Computed values

At the MGGAC level, a sheet of Ca3Cu2O4Br2 (space group I4/mmm) (2 layers) shows an E_vac − EF of 5.80 eV.

At the PBEsol level, tetragonal Ta3VMn2Os2 (space group I4mm) shows a density of states N(E) averaged over approximately EF ± 0.4 eV of 1.055 states/eV per atom and a Ta2MnOs–V2MnOs mixing energy (P4/mmm endmembers as reference) of 28.04 meV per atom.